Computed values

Compound & Symmetry & Functional & mh* along b [m₀] & Hole mass 4° off the a-axis [m₀] & mh at 4° to the (001) plane normal [m₀] \\
\hline
RbYTiS4 (rubidium yttrium titanium sulfide) & P21/m, #11 & r²SCAN+rVV10 & 0.53 & 4.7 & 14 \\